{"formula": "W2Mo4SrS8", "sg": "P-1", "xc": "MACE-MPA-0 (machine-learned potential)", "energy of mixing from SrMo6S8 and SrW6S8 in the R-3 structure [meV/atom]": -14.98}